DFT-LDA gives the Bi_Se defect (site 2 of 3) in monoclinic Ta2PdSe6 [C2/m] (site fraction 1/18) a density of states within about 0.4 eV of the Fermi level of 0.302 states/eV per atom.
r2SCAN+D3(BJ)+SOC gives rhombohedral Sc2PAs(11-20) surface [R-3m] (d_slab = 5.6 Å) (remark: doubtful: it includes the strain energy of another functional's geometry) a surface energy of 1.90 J/m².
DFT (PBEsol) predicts that Mg3La3IrPd2 [P-62m] has a lattice constant a of 7.483 Å, a lattice constant c of 4.230 Å, a density of 7.243 g/cm³, a mean distance to the nearest neighbour of 2.886 Å and a shortest distance between two atoms of 2.752 Å.
HSE03 gives the (100) surface of Cd2ZnS3 [Pmn21] (8.0 Å film) an ionization energy of 6.54 eV.
DFT (PBEsol) predicts that the Pt_Al defect in chalcopyrite silver aluminum disulfide (site fraction 1/10) has a substitution energy of 4.21 eV.
PET-OMAD-S (machine-learned potential) gives the (010) surface of Mg2Cd3S5 [Imm2] (10.2 Å film) a surface energy of 0.58 J/m².
hybrid DFT (HSE06) gives the (110) surface of Sr2CaMg3 [P4/mmm] (8.6 Å film) a work function of 2.93 eV.
HSE06@PBE gives zinc-blende CdS [F-43m] a calculated band gap of 2.05 eV. Experiment gives CdS (F-43m) a band gap of 2.42 eV (sphalerite, 298 K).
DFT (r2SCAN) gives monoclinic AlInV2O8 [C2/m] a formation energy of -2.60 eV per atom.
r2SCAN+D4 predicts that orthorhombic CdHg3ZnSe5 [Imm2] (remark: doubtful: it includes the strain energy of another functional's geometry) has a formation energy of -0.45 eV per atom.
AM05 gives the As_Si defect in tetragonal SrRhGeSi2 [I4mm] (site fraction 1/10) (remark: doubtful: it includes the strain energy of another functional's geometry) a substitution energy of -0.11 eV.
DFT-LDA gives the V_Fe[0] defect in tetragonal CaFeSn3 [I4mm] (25-atom host supercell) a density of states within about 0.4 eV of the Fermi level of 0.727 states/eV per atom, a spin polarisation near the Fermi level of -39.73 %, a net spin moment of the cell of 6.164 μB and a largest spin moment on one atom of 1.925 μB.
DFT (r2SCAN) gives cubic Ta3VMn4Co8 [Pm-3m] a magnetic moment of 1.50 μB per atom.
DFT (r2SCAN) gives the V_S[0] defect (site 2 of 2) in trigonal TiMo3S2Se6 [P3m1] (48-site supercell, all Δμ = 0 relative to the elemental phases) (remark: doubtful: it includes the strain energy of another functional's geometry) a formation energy of 3.44 eV.
DFT (r2SCAN) predicts that ZrHf2S [Cmcm] has a bulk modulus of 131 GPa.
hybrid DFT (HSE06) predicts that the Au_Ni defect (site 2 of 2) in hexagonal Ni6InSn [P-6m2] (site fraction 1/18) (remark: doubtful: it includes the strain energy of another functional's geometry) has a substitution energy of 0.20 eV.
HSEsol gives a nanosheet of monoclinic InSbS [C2/m] (2-layer) a calculated band gap of 2.02 eV.
DFT (PBEsol) predicts that tetragonal K4OBr2(100) surface [I4/mmm] (d_slab = 10.2 Å) has a surface energy of 0.18 J/m².
DFT (PBEsol) predicts that the Ge_N defect (site 3 of 5) in monoclinic Y2Sc3In3N8 [C2/m] (site fraction 1/16) (remark: doubtful: the moment doesn't fit the electron count, so bands are partly filled on this k-mesh) has a net spin moment of the cell of 0.584 μB and a largest spin moment on one atom of 0.167 μB.
PET-OMat-S (machine-learned potential) gives Fe7Co5Ni2 [P4/mmm] a shear modulus (Hill average) of 50.29 GPa, a Young's modulus (Hill average) of 136.9 GPa, an elastic constant C11 of 184.3 GPa, an elastic constant C12 of 146.6 GPa, an elastic constant C13 of 158.6 GPa and an elastic constant C33 of 182.3 GPa.
hybrid DFT (HSE06) gives the Cl_S defect (4-fold site) in triclinic Sc3S4 [P-1] (site fraction 1/16) a density of states within about 0.4 eV of the Fermi level of 0.274 states/eV per atom.
hybrid DFT (HSE06) gives hexagonal LaNiP [P6_3/mmc] a density of states within about 0.4 eV of the Fermi level of 0.358 states/eV per atom.
DFT (PBEsol) predicts that rhombohedral Cs2InBiI6 [R-3] has a volume of 47.0 Å³ per atom.
DFT (r2SCAN) gives the La_Ba defect (6-fold site) in rhombohedral Ba4HfO6 [R-3c] (site fraction 1/16) (remark: doubtful) a net spin moment of the cell of 0.001 μB and a largest spin moment on one atom of 0.000 μB.